Formula & System & Theory & Remark & Result \\
\hline
amorphous SiO₂ with 4.1 OH per 100 Å² of surface & reaction W(CO)6 → W(CO)5* + CO, 1.45 nm² surface unit cell & rev-vdW-DF2//r2SCAN+rVV10 & r2SCAN+rVV10 missed its lab check on barriers; one patch of a glass that a learned potential made; the slab has a lower form & activation barrier (from the adsorbed state) 1.36 eV; transition-state energy (relative to the separated reactants) 0.71 eV \\
a-InGaZnO₄ & Ga atom (neighbours O at 1.86, 1.92, 1.96 and 1.98 Å; nearest metal Zn at 2.71 Å; 1.91 Å from the defect) with the most spin in its sphere at an O vacancy (charge +1; the missing O was bonded to 1 In, 1 Ga and 2 Zn; nearest metals Zn at 1.6 Å, Ga at 1.9 Å, Zn at 2.3 Å, In at 3.0 Å and Ga at 3.2 Å) & DFT-r2SCAN & not checked against measurements; a learned potential made the glass; the structure isn't a minimum in HSE06; this method's Ga and In couplings were 30 to 70% too small in two measured radicals; the isotropic part lacks core polarization; this form is never the stable one in HSE06 & isotropic ⁶⁹Ga hyperfine coupling 1107 MHz; principal ⁶⁹Ga hyperfine value (smallest in size) 1052 MHz; principal ⁶⁹Ga hyperfine value (middle in size) 1055 MHz; principal ⁶⁹Ga hyperfine value (largest in size) 1213 MHz \\